Calculated properties

- monoclinic HfO2 (P2_1/c, monoclinic), pair made of a S dopant on an O site and a Sn dopant on a Hf site, charge +1, spin 1/2, on the O site with 3 Hf at a mean 2.08 Å, about C1 symmetry, nucleus: O with 2 Hf at 2.08 to 2.09 Å, 1 Sn at 2.22 Å and 1 S at 2.37 Å, 2.37 Å from the atom with the most spin: r2SCAN on HSE06 geometries (remark: this charge is never the stable one; in a test radical the isotropic part was over 25% off the all-electron value) ¹⁷O A_iso -70.5 MHz, A_dip(¹⁷O) (A∥ = A_iso + 2A_dip) -55.3 MHz